Simulation summary

formula  case  method  remark  result
bare cubic TaN(100), distorted  surface Ta atom (bonded to 5 N, and to In of the adsorbate; 0.6 Å below the adsorbate-free surface's top heavy atom) beside reacted InMe3 (split into CH3In (on Ta) and 2 × CH3 (on Ta)), coverage 0.65 per nm²  r2SCAN ΔSCF on r2SCAN+rVV10 geometries  its lab check passed, but had no case like this; the thin slab distorts; the surface is metastable, as it has a lower form; the slab is probably too thin, so it may be 0.4 eV off; its calibration, in a metal, may not carry over; other products may be lower  binding energy E_b of the tantalum 4f7/2 level with respect to the Fermi energy after calibration to one experimental line 23.77 eV
bare Ta(110)  surface Ta atom (bonded to 10 Ta, and to O of the adsorbate; level with the adsorbate-free surface's top heavy atom; one of 3 alike) beside reacted acetic acid (split into C2H3O (on Ta) and OH (on Ta)), coverage 0.81 per nm²  RPBE ΔSCF on r2SCAN+rVV10 geometries  other products may be lower  binding energy E_b of the tantalum 4f7/2 level with respect to the Fermi energy after calibration to one experimental line 22.14 eV; XPS chemical shift of Ta 4f7/2 from the substrate component 0.57 eV